When TaSi4C5 (Cm) is calculated with PET-OMat-S (machine-learned potential), the atomic volume is 11.2 Å^3/atom.
We ran r2SCAN on Ta₂W₄Mo (No. 166) and found that its room-temperature resistivity is 5.1 μΩ cm.